DFT results

When Ba3In2O6 in I4/mmm (-0.8% biaxial strain in the (001) plane) is calculated with PBEsol+D3, the computed direct band gap is 1.474 eV.
When LiYTi2O6 in R3 (+1% uniaxial strain along [11-20], other dimensions held) is calculated with DFT (PBEsol), the computed direct band gap is 3.173 eV.
We ran r2SCAN meta-GGA on CaGe2O5 in P-1 (at 12 GPa) and found that its computed direct band gap is 3.998 eV.
We ran HSE06 hybrid DFT on LuGaO3 in Pm-3m and found that its computed direct band gap is 5.425 eV and its hole effective mass (harmonic mean over directions) is 0.772 m0.
We ran DFT (PBEsol) on Sn3Mg2Se2Te3 in Immm (+1.5% biaxial strain in the (001) plane, other dimensions held) and found that its computed direct band gap is 0.491 eV.
When SrS3 in Aea2 (-2.4% biaxial strain in the (001) plane) is calculated with DFT-LDA, the computed direct band gap is 1.004 eV.
We ran PBE0 on beta-BaCu2S2 (-1.5% uniaxial strain along [110]) and found that its computed direct band gap is 1.583 eV. In the lab, unstrained BaCu2S2 (α, Pnma) shows a band gap of 2.3 eV.
We ran HSEsol on ordered Sr0.5Ca0.5Te2 in P4/nbm (+1.6% uniaxial strain along [110]) and found that its computed direct band gap is 1.688 eV.
When SrPbMo2O8 in I-4 is calculated with RS-DDH, the computed direct band gap is 5.330 eV.
When YbH4As2 in I41/amd is calculated with MS0 (remark: 4f levels left out), the computed direct band gap is 2.280 eV.
We ran DD-r2SCANH on C28H20N2O2S2 in P21/c (at 2 GPa) and found that its computed direct band gap is 2.586 eV.
We ran HSE06 hybrid DFT on LiAlPb2O6 in R3 and found that its computed direct band gap is 2.078 eV.
When LaAlP2O6 in R-3m (at 5 GPa) is calculated with GW (G0W0 from HSE06), the computed direct band gap is 5.266 eV.
When Tl2HfCl4Br2 in C2/m is calculated with DFT (PBEsol), the computed direct band gap is 3.433 eV.
When Lu2CCl2 in R-3m (+2% uniaxial strain along [1-100]) is calculated with LDA (VWN), the computed direct band gap is 0.884 eV.
We ran HISS on Li4H16Sb3PC4O12 in P1 (on the lattice of Li4H16As3PC4O12) and found that its computed direct band gap is 6.159 eV.